{"compound": "bare Co(0001)", "system": "reaction Hf(NMe2)4 → C8H23HfN4* + H* (by C-H scission; Hf(NMe2)4 = tetrakis(dimethylamido)hafnium) at a full inhibitor layer of bis(dimethylamino)dimethylsilane (bound by SiMe2(NMe2)2 → SiC6H17N2* + ½ H2; 0.7 per nm²), 1.47 nm² cell", "method": "r2SCAN+rVV10", "Bader partial charge on the reacting Co atom in the transition-state structure [e]": 0.07, "Bader partial charge on the reacting C atom in the transition-state structure [e]": 0.42, "Bader partial charge on the reacting H atom in the transition-state structure [e]": -0.26}